Computed values

## MnCoFe2Pd6Ni6 (space group I4mm)
r2SCAN meta-GGA results
theoretical density: 9.901 g cm⁻³
mean nearest-neighbor separation: 2.534 Å
length of lattice vector a: 5.306 Å
length of lattice vector c: 14.49 Å
mean Mn–neighbor distance (12 nearest neighbors): 2.608 Å
mean Co–neighbor distance (12 nearest neighbors): 2.582 Å

## GaAlPd$_2$Mg$_6$ (space group Pmm2)
r2SCAN meta-GGA results
theoretical density: 3.973 g cm⁻³
mean nearest-neighbor separation: 2.601 Å
length of lattice vector a: 4.508 Å
lattice parameter b: 7.916 Å
length of lattice vector c: 5.333 Å
mean Ga–neighbor distance (10 nearest neighbors): 2.858 Å